At the LDA level, a neutral Te vacancy (site 2 of 6) in Cd5HgTe6 (P1) (24-atom cell) shows a theoretical widest gap near the Fermi level of 0.650 eV and a theoretical gap between filled and empty levels of 0.650 eV.
According to MACE-MPA-0 (machine-learned potential), Al4RhCoIr (Amm2) has a bulk modulus of 168 GPa.
According to r2SCAN+SOC, Sb incorporated on the Nb sublattice in a sheet of NbOBr2 (sublattice concentration 1/8) has an electron affinity of 5.10 eV.
According to r2SCAN, the (001) surface of orthorhombic TlO4Cl (Pnma) (3.7 Å film) has an electron affinity of 2.54 eV.
According to r2SCAN+SOC, the (110) facet of Pd2LaGeSb (P4/nmm) (4.5 Å thick) has a work function of 4.22 eV.
According to HSE06, P incorporated on the N sublattice in GaTi7N2 (Fm-3m) (sublattice concentration 1/8) (remark: doubtful: the average over energy may be far from the value at the Fermi level itself, and can even change the other way) has a density of states within about 0.4 eV of the Fermi level of 0.659 states/eV per atom.
At the HSE06 level, the (110) surface of TiRh4Al5 (P4/mmm) (8.3 Å film) shows a theoretical band gap of 0.00 eV.
According to N12, the (001) facet of Al2Fe8Si (C2/m) (10.6 Å thick) (remark: doubtful: it includes the strain energy of another functional's geometry) has a surface energy of 2.97 J/m2.
According to PBEsol, Li substituting for Cu (next to 8 Cu and 4 Ni) in NiCu3 (P4/mmm) (1 in 24) has a density of states within about 0.4 eV of the Fermi level of 0.750 states/eV per atom.
At the PBEsol level, Mn2TaHf (P4/mmm) shows a formation energy of -0.22 eV/atom.
According to HSE12s+SOC, the (010) facet of Ti2HfN2 (Immm) (4.1 Å thick) has a density of states within about 0.2 eV of the Fermi level of 0.543 states/eV per atom.
At the LDA level, ordered LiMg0.25Zn0.25Cd0.5As (I-42m) shows a longitudinal speed of sound in a polycrystal of 4.792 km/s, a transverse speed of sound in a polycrystal of 2.798 km/s and an elastic Debye temperature of 349.3 K.
According to r2SCAN+SOC, a neutral Ge interstitial in Ge5Si2C (Cmm2) (32-atom cell, from the pure elements) (remark: doubtful: it includes the strain energy of another functional's geometry) has a formation energy of 2.46 eV.
At the PBEsol level, chalcopyrite BeSiAs2 (I-42d) shows a volume of 18.9 Å³/atom.
At the AM05 level, MgNi2AsO6 (R3) shows a density of states within about 0.4 eV of the Fermi level of 0.336 states/eV per atom, a spin polarisation near the Fermi level of 38.10 % and a largest spin moment on one atom of 1.248 μB.
According to PBEsol, Be incorporated on the Pt sublattice in Cu3Au-type Cu3Pt (sublattice concentration 1/8) (remark: doubtful) has a density of states within about 0.4 eV of the Fermi level of 0.362 states/eV per atom.
At the PBEsol level, the (001) surface of Mn3Co2 (C2/c) (5.8 Å film) (remark: doubtful) shows a net magnetic moment of 1.39 μB/atom.
At the HSE06 level, Ag5Sc (P4/mmm) shows a density of states within about 0.4 eV of the Fermi level of 0.352 states/eV per atom.
According to PBEsol, ordered Mg0.5Hg0.5Se0.25Te0.75 (Pm) has a mean electron effective mass of 0.08 m_e.
According to LDA, TiMo2Al2 (P4/mbm) has a density of states within about 0.4 eV of the Fermi level of 0.448 states/eV per atom.
At the GW (G₀W₀@PBEsol) level, Al5GaPAs5 (Pmm2) shows a theoretical widest gap near the Fermi level of 1.594 eV and a theoretical gap between filled and empty levels of 1.594 eV.
At the PBEsol+DMFT level, AlTi3O (Cmcm) shows a largest lasting moment of a d shell in the paramagnet of 0.180 μB, a largest instantaneous moment of a d shell of 1.631 μB and a mass enhancement of the quasiparticles of 1.244.
At the BEEF-vdW level, Zr substituting for Mg in AlB2-type MgB2 (P6/mmm) (1 in 24) shows a density of states within about 0.4 eV of the Fermi level of 0.215 states/eV per atom.
According to r2SCAN+SOC, the (001) facet of CsF2 (I4/mmm) (17.8 Å thick) has a surface energy of 0.14 J/m2.
According to HSE06, Pb incorporated on the Ti sublattice in ilmenite-type TiMgO3 (sublattice concentration 1/8) has a theoretical widest gap near the Fermi level of 4.723 eV and a theoretical gap between filled and empty levels of 4.723 eV. Experiment gives undoped TiMgO3 (R-3) a band gap of 3.7 eV (298 K).
At the HSE06 level, Ti incorporated on the Zr sublattice (14-fold site) in Zr6MgN (P-1) (sublattice concentration 1/18) shows a density of states within about 0.4 eV of the Fermi level of 0.631 states/eV per atom.
At the LDA level, the (100) surface of Ag2SnS2Te (Cmc21) (6.1 Å film) shows an electron affinity of 4.29 eV.
According to r2SCAN+SOC, the (311) surface of Ir2Si (Fm-3m) (11.8 Å film) has a work function of 4.87 eV.
According to r2SCAN, a neutral missing Ag atom in a sheet of AgBrCl (supercell of 36 atoms) (remark: doubtful) has a work function of 6.56 eV.
At the PET-MAD-S 1.6+D3(BJ) (machine-learned potential) level, the (010) facet of ordered Mg0.4Cd0.6Se0.4Te0.6 (Imm2) (8.9 Å thick) shows a surface energy of 0.45 J/m2.
At the HSEsol level, NiTaGe (Pnma) shows a theoretical band gap of 0.00 eV.
According to rev-vdW-DF2, ordered ZrTe0.5Se1.5 (Pmn2_1) has a volume of 27.3 Å³/atom.